At the r2SCAN-D4/SMD//B3LYP-D4 level, the aqueous oxidation of the Ga-P bond of Ga(OH)2(H2O)-PH2 (a cluster model of GaP) by Cl2 (3 further explicit waters, etchant at 1 mol/L, multistep oxidation) (remark: this method missed its lab check; no saddle was found, so a constrained structure stands in for it; includes the metal's uptake of water; the metal may hold too few waters) shows a Gibbs free energy of the 1st TS referenced to reactants at infinite separation, P–Cl forming and Cl–Cl cleaving, T = 25 °C of 2.9 kJ mol⁻¹.
According to ωB97M-V/SMD//B3LYP-D4, the aqueous cleavage of the Si-Ge bond of Si(OH)F2-GeH3 (a cluster model of SiGe) by HF2⁻ (3 further explicit waters, etchant at 1 mol/L, associative path) (remark: this method missed its lab check) has a ΔG of TS1 for Si-F bond formation at 25 °C with respect to the separate reactants of 15.5 kJ mol⁻¹, a relative Gibbs energy of intermediate 1 (adduct, 25 °C, separated reactants = 0) of -2.8 kJ mol⁻¹, a ΔG‡ of TS2 measured from the separated reactants at 25 °C (Si–F formation with 4 H transfers) of 32.8 kJ mol⁻¹, a free energy of intermediate 2 (an adduct) with respect to the isolated reactants at 25 °C of -18.5 kJ mol⁻¹, a Gibbs free energy change from the isolated reactants to transition state 3 (silicon–germanium bond scission) at 25 °C of 24.4 kJ mol⁻¹ and a G_rel of intermediate 3 (bond cleaved, new substituent on the central atom, 25 °C, zero at isolated reactants) of 8.6 kJ mol⁻¹.
At the ωB97M-V/C-PCM//B3LYP-D4 level, the aqueous cleavage of the Si-Si bond of Si(OH)3-SiH2PH2 (a cluster model of phosphorus-doped silicon) by water (3 further explicit waters, in pure water, associative path) (remark: this method missed its lab check; in ωB97M-V/SMD it lies below a neighboring minimum, so is no barrier from that side) shows a ΔG of TS1 for Si-O bond formation at 25 °C with respect to the separate reactants of 54.7 kJ mol⁻¹ and a ΔG(separated reactants → TS3) at 25 °C with 2 H transfers in TS3 of 71.5 kJ mol⁻¹.
According to ωB97M-V/C-PCM//B3LYP-D4, the aqueous H2O2 + F⁻ oxidation of the Si–C bond of Si(OSiH3)2(OH)–CH3, a cluster model of low-κ OSG (3 further explicit waters, etchant at 1 mol/L, its parts already together, multistep oxidation) (remark: this method missed its lab check; in ωB97M-V/SMD it lies below a neighboring minimum, so is no barrier from that side) has a Gibbs free energy of the first transition state (Si-O bond formation and H transfer) relative to the separated reactants at 25 °C of 68.3 kJ mol⁻¹.
At the LC-ωPBE-D3(BJ)/SMD//B3LYP-D4 level, the aqueous oxidation of the Si-Ge bond of SiH3-GeH3 (a cluster model of SiGe) by H2O2 with HF (3 further explicit waters, etchant at 1 mol/L, its parts already together, multistep oxidation) (remark: this method missed its lab check; in ωB97M-V/SMD it lies below a neighboring minimum, so is no barrier from that side) shows a Gibbs activation energy ΔG‡ of TS1 measured from the separate reactants (4 H transfers with formation of the Si-O bond, 25 °C) of 102.5 kJ mol⁻¹.
At the ωB97M-V/SMD//B3LYP-D4 level, the aqueous oxidation of the Ga-As bond of Ga(OH)2(H2O)-AsH2 (a cluster model of GaAs) by Cl2 (3 further explicit waters, etchant at 1 mol/L, multistep oxidation) (remark: this method missed its lab check; no saddle was found, so a constrained structure stands in for it; in ωB97M-V/SMD it lies below a neighboring minimum, so is no barrier from that side; includes the metal's uptake of water; the metal may hold too few waters) shows a Gibbs free energy of the 1st TS referenced to reactants at infinite separation, As–Cl forming and Cl–Cl cleaving, T = 25 °C of 7.1 kJ mol⁻¹.
At the PBE0-D3(BJ)/SMD//B3LYP-D4 level, H2SO4-induced splitting of Zr(OH)3-OZr(OH)3 (ZrO2 model cluster) at its Zr–O bond under aqueous conditions (3 further explicit waters, etchant at 1 mol/L, its parts already together, a path on which the metal first binds the new group) (remark: this method missed its lab check; includes the metal's uptake of water; the metal may hold too few waters; forms with a further bridge, which can be much lower, were left out) shows a ΔG of TS1 for Zr-O bond formation at 25 °C with respect to the separate reactants of -85.2 kJ mol⁻¹, a Gibbs energy of the 2nd intermediate with respect to the infinitely separated reactants at 25 °C (bond retained, new group other than water coordinated to the metal) of -127.8 kJ mol⁻¹ and a Gibbs free energy at 25 °C of the 3rd intermediate (bond uncleaved, newly coordinated non-aqua ligand on the metal) minus that of the isolated reactants of -99.8 kJ mol⁻¹.
According to ωB97M-V/SMD//B3LYP-D4, the aqueous reaction in which the ClO⁻ anion oxidizes the germanium–silicon bond of the SiGe model cluster GeH2(OH)-SiH3 (3 further explicit waters, etchant at 1 mol/L, multistep oxidation) (remark: this method missed its lab check; no saddle was found, so a constrained structure stands in for it) has a ΔG of TS1 for Ge-O bond formation at 25 °C with respect to the separate reactants of 39.0 kJ mol⁻¹.
According to ωB97M-V/SMD//B3LYP-D4, the aqueous oxidation of the Ge-Si bond of GeH(SiH3)2-SiH3 (a cluster model of SiGe) by H2O2 with HF (3 further explicit waters, etchant at 1 mol/L, its parts already together, multistep oxidation) (remark: this method missed its lab check; no saddle was found, so a constrained structure stands in for it) has a Gibbs free energy of the first transition state (Si-O bond formation and H transfer) relative to the separated reactants at 25 °C of 112.8 kJ mol⁻¹.